Simulation summary

| Crystal | Space group | Method | Result |
|---|---|---|---|
| Mg5Ta3N8 | R-3m | r2SCAN meta-GGA | modulus of rigidity (G) 157 GPa; E-modulus 378 GPa |
| Zn$_{x}$Mg$_{1-x}$Se (x = 0.5)–MgSe heterointerface, coherently strained to (001)-oriented InP | - | HSE06 + SOC | CBM of MgSe relative to Zn$_{0.5}$Mg$_{0.5}$Se 0.260 eV; VBM of Zn$_{0.5}$Mg$_{0.5}$Se relative to MgSe 0.500 eV; calculated E$_{g}$(Zn$_{0.5}$Mg$_{0.5}$Se) 2.76 eV; calculated E$_{g}$(MgSe) 3.52 eV |